Q: What does transition-state theory on HSE06-D3(BJ)//r2SCAN+rVV10 give for the etch step (*O)3Si(OH) + H2O(g) → (*O)2Si(OH)2 + *OH (H2O breaking the Si-O back bond) on a-SiO2 with 4.1 OH/nm² (initial d(Si–O) = 1.59, 1.61, 1.64, 1.65 Å at one Si site, 1.45 nm² supercell) (remark: r2SCAN+rVV10 missed its lab check on barriers; a higher saddle may lie on the way; one patch of a glass that a learned potential made; one site of one small amorphous model; the surface is metastable, as it has a lower form)?
A: The log10 of the rate of crossing the barrier in s⁻¹ (from the gas at 1 Torr, per free site, 250 °C) is -8.1, the log10 of the rate of crossing the barrier in s⁻¹ (from the gas at 1 Torr, per free site, 600 °C) is -4.2, the log10 of the rate constant of crossing the barrier in s⁻¹ (from the adsorbed state, 25 °C) is -15.7, the log10 of the rate constant of crossing the barrier in s⁻¹ (from the adsorbed state, 250 °C) is -3.6 and the log10 of the rate constant of crossing the barrier in s⁻¹ (from the adsorbed state, 600 °C) is 2.8.

Task: estimate the transition-state theory on ωB97M-V//r2SCAN+rVV10 result for the reaction N-GaEt2* + NH3 → N-GaEt(NH2)* + C2H6 (co-reactant's ligand exchange; following N-H* + GaEt3 → N-GaEt2* + C2H6; the grafted Ga is bonded to one N and one NH2 of the surface) on β-Si3N4(0001) substrate with reactive-site densities of 6.0 NH2/nm² and 6.0 NH/nm² (1.50 nm² simulation cell) (remark: r2SCAN+rVV10 missed its lab check on barriers).
Answer: log10 of the rate of crossing the barrier in s⁻¹ (from the gas at 1 Torr, per free site, 100 °C) -13.2, log10 of the rate of crossing the barrier in s⁻¹ (from the gas at 1 Torr, per free site, 200 °C) -9.6, log10 of the rate of crossing the barrier in s⁻¹ (from the gas at 1 Torr, per free site, 300 °C) -7.3, log10 of the rate of crossing the barrier in s⁻¹ (from the gas at 1 Torr, per free site, 400 °C) -5.6, log10 of the rate constant of crossing the barrier in s⁻¹ (from the adsorbed state, 100 °C) -8.3 and log10 of the rate constant of crossing the barrier in s⁻¹ (from the adsorbed state, 200 °C) -3.7

Q: What does transition-state theory on rev-vdW-DF2//r2SCAN+rVV10 give for the ligand transfer Cl* + Al(CH3)3 → CH3* + AlCl(CH3)2, which hands CH3 to a top Hf atom (originally bonded to 4 O and 3 Cl) on chlorinated m-HfO2(-111), Cl areal density 9.2 × 10¹⁴ cm⁻² (in-plane supercell area: 1.31 nm2) (remark: r2SCAN+rVV10 missed its lab check on barriers; a lower path may exist; includes the strain of a crowded layer)?
A: The log10 of the rate of crossing the barrier in s⁻¹ (from the gas at 1 Torr, per free site, 150 °C) is -11.6, the log10 of the rate of crossing the barrier in s⁻¹ (from the gas at 1 Torr, per free site, 250 °C) is -9.6, the log10 of the rate of crossing the barrier in s⁻¹ (from the gas at 1 Torr, per free site, 350 °C) is -8.2, the log10 of the rate constant of crossing the barrier in s⁻¹ (from the adsorbed state, 150 °C) is -4.8, the log10 of the rate constant of crossing the barrier in s⁻¹ (from the adsorbed state, 250 °C) is -1.8 and the log10 of the rate constant of crossing the barrier in s⁻¹ (from the adsorbed state, 350 °C) is 0.2.

Q: What does transition-state theory on HSE06-D3(BJ)//r2SCAN+rVV10 give for the etch step (*C)3SiH + HCl(g) → (*C)2SiHCl + *CH (HCl breaking the Si-C back bond) on 4H-SiC(0001) surface with each topmost Si atom terminated by one H atom (lateral cell size: 0.98 nm²) (remark: r2SCAN+rVV10 missed its lab check on barriers; on the hexagonally stacked one of this polytype's two terraces)?
A: The log10 of the rate of crossing the barrier in s⁻¹ (from the gas at 1 Torr, per free site, 25 °C) is -39.2, the log10 of the rate of crossing the barrier in s⁻¹ (from the gas at 1 Torr, per free site, 250 °C) is -21.2, the log10 of the rate of crossing the barrier in s⁻¹ (from the gas at 1 Torr, per free site, 600 °C) is -11.5, the log10 of the rate constant of crossing the barrier in s⁻¹ (from the adsorbed state, 25 °C) is -33.9 and the log10 of the rate constant of crossing the barrier in s⁻¹ (from the adsorbed state, 250 °C) is -15.1.

Q: What does transition-state theory on r2SCAN+rVV10 give for the reaction N-AlMe(OiPr)* + H → N-AlMe* + iPrOH (ligand's removal by a hydrogen atom; following N-H* + AlMe2(OiPr) → N-AlMe(OiPr)* + CH4; the grafted Al is bonded to one N and one NH2 of the surface) on NH2- and H-covered AlN(10-10), each outermost Al bearing one NH2 and each outermost N one H (0.93 nm² simulation cell) (remark: not checked against measurements; the products lie above the transition state)?
A: The log10 of the rate of crossing the barrier in s⁻¹ (from the gas at 1 Torr, per free site, 100 °C) is -1.1, the log10 of the rate of crossing the barrier in s⁻¹ (from the gas at 1 Torr, per free site, 200 °C) is 0.1, the log10 of the rate of crossing the barrier in s⁻¹ (from the gas at 1 Torr, per free site, 300 °C) is 0.9, the log10 of the rate of crossing the barrier in s⁻¹ (from the gas at 1 Torr, per free site, 400 °C) is 1.4, the log10 of the rate constant of crossing the barrier in s⁻¹ (from the adsorbed state, 100 °C) is 3.7 and the log10 of the rate constant of crossing the barrier in s⁻¹ (from the adsorbed state, 200 °C) is 5.6.

Task: estimate the transition-state theory on RPBE//r2SCAN+rVV10 result for the reaction SiH2Cl2(g) → SiH2Cl* + Cl* (dissociative adsorption) at two bonded surface atoms (bare Ge and bare Ge) on otherwise H-terminated Ge(110) (1.36 nm² simulation cell) (remark: r2SCAN+rVV10 missed its lab check on barriers).
Answer: log10 of the rate of crossing the barrier in s⁻¹ (from the gas at 1 Torr, per free site, 300 °C) -7.1, log10 of the rate of crossing the barrier in s⁻¹ (from the gas at 1 Torr, per free site, 400 °C) -5.9 and log10 of the rate of crossing the barrier in s⁻¹ (from the gas at 1 Torr, per free site, 500 °C) -5.0

Q: What does transition-state theory on r2SCAN+rVV10 give for the reaction Si2H6(g) → Si2H5* + H* (dissociative adsorption; Si2H5 goes to the Ge atom and H to the Si atom) at the two atoms of one dimer (bare Si and bare Ge) on Si(001)-(2×1) with all other surface sites capped by H (2.36 nm² simulation cell) (remark: this method missed its lab check on barriers)?
A: The log10 of the rate of crossing the barrier in s⁻¹ (from the gas at 1 Torr, per free site, 400 °C) is 3.3, the log10 of the rate of crossing the barrier in s⁻¹ (from the gas at 1 Torr, per free site, 600 °C) is 3.0, the log10 of the rate of crossing the barrier in s⁻¹ (from the gas at 1 Torr, per free site, 800 °C) is 2.8, the log10 of the rate of crossing the barrier in s⁻¹ (from the gas at 1 Torr, per free site, 1000 °C) is 2.7, the log10 of the rate constant of crossing the barrier in s⁻¹ (from the adsorbed state, 400 °C) is 10.7 and the log10 of the rate constant of crossing the barrier in s⁻¹ (from the adsorbed state, 600 °C) is 11.1.

Q: What does transition-state theory on HSE06-D3(BJ)//r2SCAN+rVV10 give for the reaction SiHCl3(g) → SiCl3* + H* (dissociative adsorption) at two neighbouring top atoms (bare Si and bare Si) on otherwise H-terminated Si(111) (1.15 nm² simulation cell) (remark: r2SCAN+rVV10 missed its lab check on barriers)?
A: The log10 of the rate of crossing the barrier in s⁻¹ (from the gas at 1 Torr, per free site, 400 °C) is 4.1, the log10 of the rate of crossing the barrier in s⁻¹ (from the gas at 1 Torr, per free site, 600 °C) is 3.6, the log10 of the rate of crossing the barrier in s⁻¹ (from the gas at 1 Torr, per free site, 800 °C) is 3.4, the log10 of the rate of crossing the barrier in s⁻¹ (from the gas at 1 Torr, per free site, 1000 °C) is 3.3, the log10 of the rate constant of crossing the barrier in s⁻¹ (from the adsorbed state, 400 °C) is 11.3 and the log10 of the rate constant of crossing the barrier in s⁻¹ (from the adsorbed state, 600 °C) is 11.6.

Q: What does transition-state theory on rev-vdW-DF2//r2SCAN+rVV10 give for the etch step CH3F(g) → CH3 (on 3 Mo) + F (on 3 Mo) (CH3F breaking its C-F bond) on pristine Mo(110) surface (in-plane supercell area: 1.12 nm2) (remark: not checked against measurements)?
A: The log10 of the rate of crossing the barrier in s⁻¹ (from the gas at 1 Torr, per free site, 25 °C) is -3.3, the log10 of the rate of crossing the barrier in s⁻¹ (from the gas at 1 Torr, per free site, 250 °C) is -0.8 and the log10 of the rate of crossing the barrier in s⁻¹ (from the gas at 1 Torr, per free site, 600 °C) is 0.8.

Q: What does transition-state theory on ωB97M-V//r2SCAN+rVV10 give for the reaction Zn(CH3)2(g) → ZnCH3* + CH3* (dissociative adsorption; ZnCH3 goes to the P atom and CH3 to the In atom) at two bonded surface atoms (bare In and bare P) on clean InP(110) surface (1.47 nm² simulation cell) (remark: r2SCAN+rVV10 missed its lab check on barriers)?
A: The log10 of the rate of crossing the barrier in s⁻¹ (from the gas at 1 Torr, per free site, 550 °C) is 4.4, the log10 of the rate of crossing the barrier in s⁻¹ (from the gas at 1 Torr, per free site, 700 °C) is 4.0, the log10 of the rate constant of crossing the barrier in s⁻¹ (from the adsorbed state, 400 °C) is 9.4, the log10 of the rate constant of crossing the barrier in s⁻¹ (from the adsorbed state, 550 °C) is 10.1 and the log10 of the rate constant of crossing the barrier in s⁻¹ (from the adsorbed state, 700 °C) is 10.5.

Task: estimate the transition-state theory on HSE06-D3(BJ)//r2SCAN+rVV10 with a ωB97M-V cluster correction result for the reaction Ge2H6(g) → GeH3* + GeH3* (dissociative adsorption; GeH3 goes to the Si atom and GeH3 to the P atom) at the two atoms of one dimer (bare Si and bare P) on Si(001)-(2×1) with all other surface sites capped by H (2.36 nm² simulation cell) (remark: r2SCAN+rVV10 missed its lab check on barriers).
Answer: log10 of the rate of crossing the barrier in s⁻¹ (from the gas at 1 Torr, per free site, 400 °C) 0.1, log10 of the rate of crossing the barrier in s⁻¹ (from the gas at 1 Torr, per free site, 600 °C) 0.7, log10 of the rate of crossing the barrier in s⁻¹ (from the gas at 1 Torr, per free site, 800 °C) 1.0, log10 of the rate of crossing the barrier in s⁻¹ (from the gas at 1 Torr, per free site, 1000 °C) 1.3, log10 of the rate constant of crossing the barrier in s⁻¹ (from the adsorbed state, 400 °C) 7.0 and log10 of the rate constant of crossing the barrier in s⁻¹ (from the adsorbed state, 600 °C) 8.3

Task: estimate the transition-state theory on r2SCAN+rVV10 result for the etch step CH3Cl(g) → CH3 (on 1 O) + Cl (on 1 Ti) (CH3Cl breaking its C-Cl bond) on bare rutile TiO2(110) (1.15 nm² cell) (remark: not checked against measurements; sensitive to the slab's thickness).
Answer: log10 of the rate of crossing the barrier in s⁻¹ (from the gas at 1 Torr, per free site, 250 °C) -8.5, log10 of the rate of crossing the barrier in s⁻¹ (from the gas at 1 Torr, per free site, 600 °C) -4.2, log10 of the rate constant of crossing the barrier in s⁻¹ (from the adsorbed state, 25 °C) -16.7, log10 of the rate constant of crossing the barrier in s⁻¹ (from the adsorbed state, 250 °C) -4.4 and log10 of the rate constant of crossing the barrier in s⁻¹ (from the adsorbed state, 600 °C) 2.1

Q: What does transition-state theory on rev-vdW-DF2//r2SCAN+rVV10 give for the etch step HF(g) → F (on 2 Cu) + H (on 2 Cu) (HF breaking its H-F bond) on pristine Cu(100) surface (in-plane supercell area: 1.01 nm2) (remark: not checked against measurements)?
A: The log10 of the rate of crossing the barrier in s⁻¹ (from the gas at 1 Torr, per free site, 25 °C) is -1.4, the log10 of the rate of crossing the barrier in s⁻¹ (from the gas at 1 Torr, per free site, 250 °C) is 0.6, the log10 of the rate of crossing the barrier in s⁻¹ (from the gas at 1 Torr, per free site, 600 °C) is 1.8, the log10 of the rate constant of crossing the barrier in s⁻¹ (from the adsorbed state, 25 °C) is 4.7 and the log10 of the rate constant of crossing the barrier in s⁻¹ (from the adsorbed state, 250 °C) is 7.6.

Task: estimate the transition-state theory on rev-vdW-DF2//r2SCAN+rVV10 result for the ligand transfer F* + SiHCl(CH3)2 → H* + SiFCl(CH3)2, which hands H to a top In atom (originally bonded to 3 O and 3 F) on fluorinated bixbyite In2O3(111) with 3.4 F/nm² (in-plane supercell area: 1.78 nm2) (remark: r2SCAN+rVV10 missed its lab check on barriers).
Answer: log10 of the rate of crossing the barrier in s⁻¹ (from the gas at 1 Torr, per free site, 150 °C) -6.2, log10 of the rate of crossing the barrier in s⁻¹ (from the gas at 1 Torr, per free site, 250 °C) -5.0, log10 of the rate of crossing the barrier in s⁻¹ (from the gas at 1 Torr, per free site, 350 °C) -4.1, log10 of the rate constant of crossing the barrier in s⁻¹ (from the adsorbed state, 150 °C) 2.2, log10 of the rate constant of crossing the barrier in s⁻¹ (from the adsorbed state, 250 °C) 4.1 and log10 of the rate constant of crossing the barrier in s⁻¹ (from the adsorbed state, 350 °C) 5.5

Task: estimate the transition-state theory on HSE06-D3(BJ)//r2SCAN+rVV10 result for the reaction SiH4(g) → SiH3* + H* (dissociative adsorption; SiH3 goes to the P atom and H to the Ga atom) at two bonded surface atoms (bare Ga and bare P) on clean GaP(110) surface (computational cell spanning 1.25 nm^2) (remark: r2SCAN+rVV10 missed its lab check on barriers).
Answer: log10 of the rate of crossing the barrier in s⁻¹ (from the gas at 1 Torr, per free site, 400 °C) -2.5, log10 of the rate of crossing the barrier in s⁻¹ (from the gas at 1 Torr, per free site, 550 °C) -1.6, log10 of the rate of crossing the barrier in s⁻¹ (from the gas at 1 Torr, per free site, 700 °C) -0.9, log10 of the rate constant of crossing the barrier in s⁻¹ (from the adsorbed state, 400 °C) 3.5, log10 of the rate constant of crossing the barrier in s⁻¹ (from the adsorbed state, 550 °C) 4.9 and log10 of the rate constant of crossing the barrier in s⁻¹ (from the adsorbed state, 700 °C) 5.8

Q: What does transition-state theory on HSE06-D3(BJ)//r2SCAN+rVV10 give for the reaction GeH4(g) → GeH3* + H* (dissociative adsorption) at the two atoms of one dimer (bare Si and bare Si) on clean Si(001)-(2×1) with one Sn atom in the nearest equivalent top-layer site not bonded to the reaction site (2.36 nm² simulation cell) (remark: r2SCAN+rVV10 missed its lab check on barriers)?
A: The log10 of the rate of crossing the barrier in s⁻¹ (from the gas at 1 Torr, per free site, 400 °C) is 3.6, the log10 of the rate of crossing the barrier in s⁻¹ (from the gas at 1 Torr, per free site, 600 °C) is 3.5, the log10 of the rate of crossing the barrier in s⁻¹ (from the gas at 1 Torr, per free site, 800 °C) is 3.5, the log10 of the rate of crossing the barrier in s⁻¹ (from the gas at 1 Torr, per free site, 1000 °C) is 3.5, the log10 of the rate constant of crossing the barrier in s⁻¹ (from the adsorbed state, 400 °C) is 9.6 and the log10 of the rate constant of crossing the barrier in s⁻¹ (from the adsorbed state, 600 °C) is 10.2.